DFT results

We ran DFT (PBE) on HfGeSi2O8 in I-4m2 and found that its lowest optical phonon at the zone centre (negative if imaginary) is -78.06 cm⁻¹.